Simulation summary

crystal & symmetry & functional & mean atomic volume [Å³ per atom] \\
\hline
Ta$_{2}$W$_{9}$Mo intermetallic & P$\bar{3}$m1, no. 164 & r2SCAN+D3(BJ)-ATM & 16 \\